reorganized amorphous Al2O3 surface with fluorine after HF adsorption to a coverage of 7.2 nm⁻², lateral cell area of 1.11 nm² by r2SCAN+rVV10 (remark: a rebuilt layer, which a real surface needn't reach; one patch of a glass that a learned potential made) → average Bader charge on added F atoms coordinated to 1 Al -0.87 e, d(F-Al), mean for added F bonded to 1 Al 1.718 angstrom
reaction Al(acac)Cl* → AlCl* + acac* on Al-terminated θ-CuAl2(001), acac: acetylacetonate by harmonic transition-state theory on RPBE//rev-vdW-DF2 (remark: the surface itself rearranges; DFT didn't follow the whole path) → lg(k_fwd/s⁻¹) at 200 °C 4.6, lg(k_fwd/s⁻¹) at 300 °C 6.0, lg(k_fwd/s⁻¹) at 400 °C 7.0, log10(k_rev/s⁻¹) at 300 °C, per site at unit coverages 10.7
atomic O adsorbed on amorphous SiO2 with 4.1 Si-CH3 per nm², coverage 0.69 per nm², reacted: CH3O (with CH3 from the surface, on Si) by HSE06-D3//r2SCAN+rVV10 (remark: not checked against measurements; one small patch, and a learned potential made the glass; other products may be lower) → adsorption energy of the reacted state relative to the gas-phase molecule (negative if exothermic) -5.26 eV
Hf0.5Zr0.5O2:Cr (Pca2₁, 12.5% cation-site substitution, 3.12% of O sites vacant for charge balance), zero external stress, one Hf14Zr14Cr4O62 SQS supercell, one domain, index 1 for the long axis and 3 for the polar axis, pointing along P relative to fluorite by r²SCAN (remark: not checked against measurements) → C44 82 GPa, C55 61 GPa, C66 109 GPa
aqueous Hf–N bond cleavage by H2O2 (O–O bond intact) in the Hf(OH)3-NHHf(OH)3 cluster model of an oxidized hafnium nitride surface, microsolvated by 3 extra waters, 1 mol/L etchant, metal binds the entering ligand first by r2SCAN-D4/SMD//B3LYP-D4 (remark: this method missed its lab check; in ωB97M-V/SMD it lies below a neighboring minimum, so is no barrier from that side; includes the metal's uptake of water; the metal may hold too few waters; forms with a further bridge, which can be much lower, were left out) → free energy of the second transition state (Hf–O bond formation and hydrogen transfer) with respect to the isolated reactants at 25 °C -181.7 kJ mol⁻¹
the reaction Mo(N(CH3)2)4(g) + 4 H2(g) → Mo(s) + 2 N2(g) + 8 CH4(g) by r2SCAN+rVV10//rev-vdW-DF2 (remark: this method missed its lab check, putting depositions too far uphill) → ΔE_rxn (electronic) -6.26 eV, ΔG_rxn (200 °C, each gas at 1 bar) -9.72 eV, ΔG_rxn (300 °C, each gas at 1 bar) -10.45 eV, ΔG_rxn (400 °C, each gas at 1 bar) -11.17 eV
SiH4 adsorbed on single-layer WSe2 without a substrate, associative (non-dissociative) adsorption at 0.66 nm⁻² by r2SCAN+rVV10 → deformation energy of the substrate 0.00 eV, deformation energy of the adsorbate 0.00 eV, ΔE_int of the deformed adsorbate and slab -0.18 eV, nonlocal dispersion contribution to the adsorption energy -0.13 eV, ΔE_ZPE on adsorption 0.02 eV, top harmonic vibrational wavenumber of the adsorbate 2231 1/cm
hydroxylated monoclinic ZrO2(-111), with 4.5 bridging OH per nm², reaction butanal → butanal* (bound by its C and its O), 1.33 nm² cell, gas at 10 Pa by transition-state theory on ωB97M-V//r2SCAN+rVV10 (remark: r2SCAN+rVV10 missed its lab check on sticking probabilities; includes a rearrangement of the surface; the product can fall back, so it assumes a further step that takes 1 s; with estimated vibrations) → base-10 logarithm of the per-site net rate in s⁻¹ at 150 °C, assuming no competing reactions -2.5, base-10 logarithm of the per-site net rate in s⁻¹ at 250 °C, assuming no competing reactions -4.7, base-10 logarithm of the per-site net rate in s⁻¹ at 350 °C, assuming no competing reactions -6.3, base-10 logarithm of the per-site net rate in s⁻¹ at 450 °C, assuming no competing reactions -7.4
amorphous HfO2 with 6.7×10¹⁴ OH/cm², tetrakis(dimethylamido)hafnium adsorbed on a full inhibitor layer of iodoethane (bound by EtI → C2H5* + I*; 1.7 per nm²), lateral cell area: 1.19 nm² by optB88-vdW//r2SCAN+rVV10 (remark: not checked against measurements; crowded by its periodic images; includes a rearrangement of the surface; one patch of a glass that a learned potential made) → molecular ΔE_ads (negative for binding) -1.02 eV
formation of adsorbed EtCp and SiCl from adsorbed cyclo[C(CH2CH3)(SiCl)CHCHCHCH] on CsCl-type RuSi(110) terminated by both ruthenium and silicon by rev-vdW-DF2 (remark: this method missed its lab check) → transition-state energy relative to the adsorbed reactant 0.69 eV
(10-10) face of AlN with no adsorbed species, recoil ejection of Al from the surface, PKA: Al with 3 Al–N bonds to the surface, depth from topmost atom: 0.21 Å, E_PKA = 13.92 eV, direction: outward normal, cell: 0.93 nm², temperature: 0 K, one trajectory by r2SCAN molecular dynamics → attractive force drawing Al back to the surface after 5.49 fs 4.82 eV/Å, attractive force drawing Al back to the surface after 11.51 fs 5.17 eV/Å, attractive force drawing Al back to the surface after 17.22 fs 5.11 eV/Å, attractive force drawing Al back to the surface after 25.21 fs 2.21 eV/Å, attractive force drawing Al back to the surface after 34.24 fs 2.23 eV/Å, attractive force drawing Al back to the surface after 42.66 fs 2.03 eV/Å
single Cu atom on freestanding 1T-HfS2 monolayer with two S vacancies at nearest sites on opposite faces by RPBE on r2SCAN+rVV10 geometries (remark: the same calculation in r2SCAN+rVV10 missed its lab check) → binding strength at the deepest site, measured from the isolated atom (positive if bound) 2.78 eV, transition-state energy relative to the isolated atom, for passage through the sheet -1.78 eV, energy of the most strongly bound site measured from the adatom state on the pristine sheet -0.81 eV, E_TS for penetration vs. adatom on the pristine sheet 0.19 eV